Sc5BS4 (I4/m) was studied in r2SCAN, where its occupation n_3d per Sc atom equals 1.9, its scandium 3d band centre (filled states only, Fermi level at zero) equals -3.40 eV, its occupation n_2p per B atom equals 2.8, its boron 2p band centre (filled states only, Fermi level at zero) equals -1.64 eV, its occupation n_3p per S atom equals 4.8 and its sulfur 3p band centre (filled states only, Fermi level at zero) equals -5.26 eV.

Within r2SCAN, ZrTi3Sb2As2 (P3m1) is found to have a Drude plasma energy ħΩ_p of 2.15 eV, a Fermi-surface rms average of vF of 2.97 ×10⁵ m/s, a product of electrical resistivity ρ and carrier mean free path λ of 34.2 ×10⁻¹⁶ Ω m², an ωp,min of 1.78 eV, a maximum Drude plasma frequency of 2.31 eV and a resistivity × MFP along the best axis of 29.7 ×10⁻¹⁶ Ω m².

Y2Pt9Al (Cmmm) was studied in r2SCAN, where its bulk resistivity times mean free path along the axis where the product is largest equals 16.9 ×10⁻¹⁶ Ω m².

Cs2TlCaCl5 (P4/mmm) was studied in r2SCAN+rVV10, where its theoretical direct gap Eg,dir with spin-orbit coupling included equals 3.60 eV.